Task: estimate the HSE12s result for Fe3Ir2PdNi6 intermetallic in Pmm2 (remark: doubtful: the cell isn't fully relaxed).
Answer: calculated band gap Eg 0.00 eV

Q: What does HISS give for EuHgPb intermetallic in P63mc?
A: The calculated band gap Eg is 0.00 eV.

Q: What does LDA give for GeBiSe3 in R-3?
A: The calculated band gap Eg is 0.00 eV.

Task: estimate the HSE06+D3 result for C14H4S12 in P21.
Answer: calculated band gap Eg 2.20 eV

Task: estimate the LAK result for BaSeP2O8 in C2/m (-4.5% equibiaxial strain in (001)).
Answer: calculated band gap Eg 3.21 eV

Q: What does mBJ give for BaPbTi2O6 (barium lead titanium oxide) in Pmm2?
A: The calculated band gap Eg is 2.77 eV.

Q: What does HSE06+D3 give for ZrTiSe2S2 in P2/m (+0.75% biaxial strain in the (100) plane)?
A: The calculated band gap Eg is 0.84 eV.

Q: What does r2SCAN+rVV10 give for Pb4ZnSe3Te2 in R-3m?
A: The calculated band gap Eg is 0.38 eV.